According to SevenNet-0+D3(BJ) (machine-learned potential), tetragonal SrGdF5 [#123] has a formation energy of -4.00 eV/atom.